First-principles data

Compound; Symmetry; Case; Theory; Remark; Surface energy σ [J m⁻²]
ScRu2Bi (110) surface; Fm-3m; 6.8 Å film; HSE06 hybrid DFT; doubtful: it includes the strain energy of another functional's geometry; 1.81
TiW2 (001) surface; I4/mmm; 19.0 Å film; r2SCAN meta-GGA; -; 4.56
TiGeO4 (100) surface; I-4m2; 9.3 Å film; HSE06 hybrid DFT; -; 0.97
RhAg3Zn4 (110) surface; P4/mmm; 6.5 Å film; r2SCAN meta-GGA; -; 1.18
Mn3Co5Ni2 (110) surface; P4/mmm; 6.9 Å film; PET-OMat-S (machine-learned potential); not the ground state; 2.28
Cs2BiF6 (111) surface; Fm-3m; 5.4 Å film; DFT-LDA; doubtful: it includes the strain energy of another functional's geometry; 0.12
La3Pd3Ge; Imm2; (010) surface, 8.6 Å film; GGA-PBEsol; -; 1.15
YAgOSe (11-20) surface; R-3m; 5.9 Å film; SevenNet-l3i5 (machine-learned potential); doubtful: the cells may differ in a second way, such as a distortion that only some of them made, so their differences needn't come from the stated change; 0.54
Sc5HfN6 (010) surface; C2/m; 14.2 Å film; PET-OMat-S (machine-learned potential); -; 2.45
InAl2NAs2; P3m1; (11-20) surface, 3.9 Å film; GGA-PBEsol; -; 0.55
Cd2HgS2Te (100) surface; I-4m2; 10.8 Å film; DFT-LDA; doubtful: it includes the strain energy of another functional's geometry; 0.36
Sc2SbS (11-20) surface; R3m; 3.7 Å film; r2SCAN meta-GGA; -; 0.79